the reaction MoCp2Cl* + Al(CH3)3Cl* → Mo(CH3)Cp2Cl* + Al(CH3)2Cl* on Mo(110) by harmonic transition-state theory on optB88-vdW//rev-vdW-DF2 (remark: the same calculation in rev-vdW-DF2 missed its lab check on barriers; close to its periodic image, so may depend on the cell's size; the barrier may be far too high, as the path may not begin at the reactant's lowest pose; only an estimate, as no saddle converged) -> log10 k_b (s⁻¹ per site, unit coverages) at 300 °C -12.9